First-principles data

vdW-DF-C09 run on δ-MoN (space group P63mc), neutral Mo vacancy (site 1 of 2), 32-atom cell finished: density of states within about 0.4 eV of the Fermi level = 0.437 states/eV per atom
DFT-PBEsol run on HfTi2(11-20) surface (space group P-6m2, #187), 7.0 Å thick film finished: density of states within about 0.2 eV of the Fermi level = 1.852 states/eV per atom
PET-OMat-S+D3(BJ) (machine-learned potential) run on MgZn3O4(010) surface (space group Amm2, #38), 7.9 Å thick film finished: surface energy = 2.78 J/m²
DFT-PBEsol run on Y2ScInN4(010) surface (space group C2/m, #12), 6.7 Å thick film finished: electron affinity = 2.86 eV
PBE+D3 run on MgCdSn2O6 (space group R3, #146), neutral vacancy on the tin sublattice (site 2 of 2), simulation box of 40 atoms finished: net spin moment of the cell = 4 μB, largest spin moment on one atom = 0.562 μB
DFT-PBEsol run on Cd2SeTe(11-20) surface (space group P3m1, #156), 13.3 Å thick film finished: computed smallest direct gap = 1.113 eV
revTPSS run on In5P2As2Sb (space group I-4m2), (100) surface, 4.3 Å film finished: computed band gap = 1.25 eV
DFT (LDA) run on FeB-type TiSi (space group Pnma), (010) surface, 7.2 Å film finished: mean distance to the nearest neighbour = 2.420 Å, distance between the film's outermost nuclei = 5.595 Å, shortest distance between two atoms = 2.338 Å
DFT-PBEsol run on antimony, (0001) film, roughly 15 angstroms thick finished: work function = 4.25 eV
DFT (LDA) run on gallium bismuthide (space group P4/nmm, #129), cadmium-on-gallium substitution, 6.25% Cd doping finished: density of states within about 0.4 eV of the Fermi level = 0.416 states/eV per atom
DFT-r2SCAN run on CuIn5Se8 (space group I-4m2), Cd substituting for In (6-fold site), 1 in 10 finished: density of states within about 0.4 eV of the Fermi level = 0.342 states/eV per atom
PET-MAD-S 1.6 (machine-learned potential) run on BaSr4 (space group R-3m) finished: formation energy = 0.01 eV per atom